{"formula": "tetragonal InBP2", "sg": "P-4m2, No. 115", "xc": "rSCAN", "remark": "doubtful: the cell and its end members may not have kept one structure", "mixing enthalpy with respect to F-43m InP and F-43m BP [meV/atom]": 414.7}